DFT results

Co2PdNi2 [C2/m] by PET-OMat-S (machine-learned potential) => formation energy 0.03 eV/atom
Cd-Co compound Cd<sub>4</sub>Co [No. 72] by r²SCAN (remark: doubtful) => formation energy 0.17 eV/atom
Sr6ZnGa [Cmmm] by SevenNet-l3i5 (machine-learned potential) => formation energy -0.13 eV/atom
MgSc<sub>2</sub>SiSe<sub>6</sub> [No. 148] by GGA-PBEsol => formation energy -1.10 eV/atom
Sc4AsTe4 [I4/m] by MS1 (remark: doubtful: it includes the strain energy of another functional's geometry) => formation energy -1.25 eV/atom
SrCu<sub>4</sub>Sb<sub>4</sub> (strontium copper antimonide) [No. 87] by PET-OMAD-S (machine-learned potential) => formation energy -0.08 eV/atom
Fe-Pt compound Fe<sub>7</sub>Pt [No. 47] by GGA-PBEsol => formation energy 0.01 eV/atom
Zr-Ni-Al compound ZrNi<sub>2</sub>Al<sub>5</sub> [No. 139] by SCAN (remark: doubtful: it includes the strain energy of another functional's geometry) => formation energy -0.68 eV/atom